- PbFCl-type calcium hydride bromide (001)/monoclinic strontium metaniobate (010) heterojunction: r2SCAN+rVV10 with HSE06 band edges barrier height for holes going from CaHBr to SrNb<sub>2</sub>O<sub>6</sub> 0.391 eV, barrier height for electrons going from SrNb<sub>2</sub>O<sub>6</sub> to CaHBr 1.04 eV
- orthorhombic calcium zirconate (001)/tetragonal copper indium diselenide (110) heterojunction: r2SCAN+rVV10 with HSE06 band edges barrier height for holes going from CaZrO<sub>3</sub> to CuInSe<sub>2</sub> -2.57 eV, barrier height for electrons going from CuInSe<sub>2</sub> to CaZrO<sub>3</sub> 2.32 eV
- orthorhombic silicon disulfide (010)/tetragonal AgLaOS(001) heterojunction: r2SCAN+rVV10 with HSE06 band edges barrier height for holes going from SiS<sub>2</sub> to AgLaOS -2.94 eV, barrier height for electrons going from AgLaOS to SiS<sub>2</sub> -1.45 eV
- R-3m KTbS2(10-14) on F-43m GaAs(110): r2SCAN+rVV10 with HSE06 band edges (remark: 4f levels left out) barrier height for holes going from KTbS<sub>2</sub> to GaAs -1.50 eV, barrier height for electrons going from GaAs to KTbS<sub>2</sub> 0.337 eV
- R-3m RbYS2(10-14) on P63/mmc MoSe2(0001): r2SCAN+rVV10 with HSE06 band edges barrier height for holes going from RbYS<sub>2</sub> to MoSe<sub>2</sub> -0.0258 eV, barrier height for electrons going from MoSe<sub>2</sub> to RbYS<sub>2</sub> 1.79 eV
- I4/m Ga2Te5(121) on Fd-3m Si(111), fit 3: r2SCAN+rVV10 with HSE06 band edges barrier height for holes going from Ga<sub>2</sub>Te<sub>5</sub> to Si -0.476 eV, barrier height for electrons going from Si to Ga<sub>2</sub>Te<sub>5</sub> -0.0962 eV
- tetragonal Rb<sub>2</sub>HgO<sub>2</sub>(110)/tetragonal tin dioxide (101) heterojunction: r2SCAN+rVV10 with HSE06 band edges barrier height for holes going from Rb<sub>2</sub>HgO<sub>2</sub> to SnO<sub>2</sub> 0.676 eV, barrier height for electrons going from SnO<sub>2</sub> to Rb<sub>2</sub>HgO<sub>2</sub> 1.22 eV
- hexagonal manganese telluride (10-10)/tetragonal CdZnTe<sub>2</sub>(001) [zincblende (100)] heterojunction: r2SCAN+rVV10 with HSE06 band edges barrier height for holes going from MnTe to CdZnTe<sub>2</sub> -0.791 eV, barrier height for electrons going from CdZnTe<sub>2</sub> to MnTe -1.26 eV
- Ia-3 La2O3(110) on Cmcm InI(001): r2SCAN+rVV10 with HSE06 band edges barrier height for holes going from La<sub>2</sub>O<sub>3</sub> to InI -2.37 eV, barrier height for electrons going from InI to La<sub>2</sub>O<sub>3</sub> 1.13 eV
- tetragonal Cs<sub>2</sub>HgO<sub>2</sub>(001)/cubic barium sulfide (100) heterojunction: r2SCAN+rVV10 with HSE06 band edges barrier height for holes going from Cs<sub>2</sub>HgO<sub>2</sub> to BaS -1.39 eV, barrier height for electrons going from BaS to Cs<sub>2</sub>HgO<sub>2</sub> -1.04 eV
- monoclinic strontium metaniobate (011)/tetragonal strontium disulfide (100) heterojunction: r2SCAN+rVV10 with HSE06 band edges barrier height for holes going from SrNb<sub>2</sub>O<sub>6</sub> to SrS<sub>2</sub> -3.37 eV, barrier height for electrons going from SrS<sub>2</sub> to SrNb<sub>2</sub>O<sub>6</sub> -1.23 eV
- P21/c As2S3(010) on R3m CsGeI3(11-20): r2SCAN+rVV10 with HSE06 band edges barrier height for holes going from As<sub>2</sub>S<sub>3</sub> to CsGeI<sub>3</sub> -1.06 eV, barrier height for electrons going from CsGeI<sub>3</sub> to As<sub>2</sub>S<sub>3</sub> 0.573 eV